Computed values

Formula & Space group & Case & Theory & Remark & Result \\
\hline
a-InGaZnO$_4$ obtained at a quenching rate of 270 K ps⁻¹ & - & In atom (with a share of the trapped electrons; neighbours O at 2.14, 2.24, 2.25 and 2.48 Å; nearest metal In at 2.86 Å; 1.78 Å from the defect) at an O vacancy holding one H (charge -1; as H on metal; the missing O was bonded to 2 In and 1 Ga; nearest metals In at 1.8 Å, Ga at 2.1 Å, In at 2.4 Å, In at 3.5 Å and Ga at 3.5 Å) & DFT-r2SCAN & such values missed their lab check, which had only other elements; a learned potential made the glass; it may ionize in a larger cell; metals trap two of the electrons, and in HSE06 such forms are almost never as stable as charge +1 & quadrupole coupling C_Q of ¹¹⁵In 296 MHz; field-gradient asymmetry η 0.72 \\
α-cristobalite SiO$_2$(101) with 4.9 Q³ silanols/nm² & - & surface O atom (bonded to H and Si, and to B of the adsorbate; donating an H bond to O; 0.1 Å below the adsorbate-free surface's top heavy atom) beside intact adsorbed BCl3, θ = 0.61 nm⁻² & r2SCAN on r2SCAN+rVV10 geometries & - & Bader charge of O (ground state) -1.55 e; Bader charge of O (with the core hole, counting its charge) -0.96 e \\
B at the symmetric tilt GB in hcp Ru with boundary plane (11$\bar{2}$1) and tilt axis [1$\bar{1}$00] & - & 1.19 solute atoms/nm² & DFT-PBEsol & the same calculation in r2SCAN missed its lab check & segregation energy from its most stable site in bulk Ru (negative if bound) (most stable site) -0.35 eV \\
monoclinic HfO2 & P21/c & interstitial Hf, charge -1, spin 1/2, about C1 symmetry, nucleus: O with 4 Hf at 2.10 to 2.26 Å, 3.26 Å from the atom with the most spin & DFT-HSE06 & - & net p spin on the atom (in its PAW sphere) 0.018 electrons \\